Simulation summary

compound, symmetry, case, experiment, theory, remark, result
tetragonal CaFeIrP2, I-4m2, "Sb replacing P, sublattice concentration 1/10", -, PET-OMat-S (machine-learned potential), -, ΔE_sub 1.6 eV
orthorhombic LaGa2Al4, Cmmm, "(100)-oriented surface, 8.5 Å slab", -, hybrid DFT (HSE06), -, electronic density of states near the Fermi level (within about 0.2 eV) 0.385 states/eV per atom
rhombohedral NaAgC2N2, R-3m, -, -, MN15-L, -, theoretical widest DOS gap near the Fermi level EF 2.865 eV; theoretical gap between the highest occupied and lowest unoccupied levels 2.865 eV
In3P2As, P63mc, -, -, PET-OMat-S (machine-learned potential), -, lowest optical-branch frequency at the BZ center (negative for an imaginary mode) 29.92 1/cm
trigonal Zn2Al7, P-31m, "(10-10)-oriented surface, 4.2 Å slab", -, hybrid DFT (HSE06), -, vacuum work function 4.3 eV
orthorhombic Ir5Rh4, Immm, "(010)-oriented surface, 8.1 Å slab", -, N12, doubtful: it includes the strain energy of another functional's geometry, γ_surf 3.1 J m⁻²
tetragonal CuTiGe, I4/mmm, "(001)-oriented surface, 13.0 Å slab", -, DFT (PBEsol), -, γ_surf 1.7 J m⁻²
cubic MgZrIrIn, F-43m, -, -, DFT (LDA), -, electron band mass 1.00 m₀
tetragonal RhCo5Pt2, I4/mmm, -, -, PBEsol+DMFT, -, maximum long-time d-shell magnetic moment in the paramagnetic phase 1.434 Bohr magnetons; maximum short-time (τ = 0) d-shell moment 1.829 Bohr magnetons
SrCa2Pd2, P4/mbm, "(100) surface, 11.8 Å film", -, r2SCAN+SOC, -, vacuum work function 2.9 eV
cubic Mg2VO4, Fd-3m, -, a = 8.386 Å (spinel), DFT (r2SCAN), -, a-axis length 8.328 Å
monoclinic Zr2TiVTe8, C2/m, -, -, rev-vdW-DF2, -, theoretical band gap 0.0 eV
monoclinic W3SeS5, Cm, -, -, MACE-MPA-0+D3(BJ) (machine-learned potential), -, ΔEf -0.9 eV per atom
tetragonal Nb5Pt4Cu, P4/mmm, "neutral Pt vacancy (site 1 of 2), supercell size: 40 atoms, reference: pure elements", -, DFT (r2SCAN), -, defect formation enthalpy ΔHf 3.5 eV
orthorhombic TaVB3, Cmcm, "(001)-oriented surface, 4.6 Å slab", -, hybrid DFT (HSE06), doubtful: it includes the strain energy of another functional's geometry, γ_surf 3.5 J m⁻²
majindeite (Mg2Mo3O8), -, "Be replacing Mg (4-fold site), sublattice concentration 1/4", -, DFT (r2SCAN), doubtful: this method may have relaxed the cell to another structure than the given one, a-axis length 5.682 Å; cell parameter along the c axis 10.13 Å; average distance from the impurity site to the 4 nearest atoms 1.684 Å; relative change in mean atomic volume -4.355 %